First-principles data

DFT (r2SCAN) predicts that the orthorhombic Sc3Mn4Fe14In4Sn14 (001) surface in Cmmm (slab: large) has an adsorption energy of F by r2SCAN of -0.80 eV.

DFT (r2SCAN) gives the orthorhombic Ni5Pt3 (114) surface in Immm an adsorption energy of F by r2SCAN of -0.50 eV.

DFT (r2SCAN) predicts that the tetragonal NiCoN (110) surface in P4/mmm (slab: large) has an adsorption energy of F by r2SCAN of -0.36 eV.

DFT (r2SCAN) predicts that the (001) surface of Mo3NiPt2 in Pmma (slab: large) has an adsorption energy of F by r2SCAN of -0.57 eV.

DFT (r2SCAN) predicts that the trigonal Ti2Au2C (0001) surface in P-3m1 (slab: large) has an adsorption energy of F by r2SCAN of 0.04 eV.

DFT (r2SCAN) predicts that the trigonal Li17Zr9N18 (0001) surface in P3m1 (slab: large) has an adsorption energy of F by r2SCAN of -0.85 eV.

DFT (r2SCAN) gives the (001) surface of Cu3AuO4 in P2/m (slab: large) an adsorption energy of F by r2SCAN of 0.90 eV.

DFT (r2SCAN) predicts that the (0001) surface of Hf32CuC28S8 in P-3m1 has an adsorption energy of F by r2SCAN of 1.04 eV.

DFT (r2SCAN) predicts that the (100) surface of AgCu2O4 in C2/m has an adsorption energy of F by r2SCAN of 2.08 eV.